Calculated properties

sX-LDA predicts that BaPdP (space group P-6m2) has a calculated VBM–CBM gap of 0.00 eV.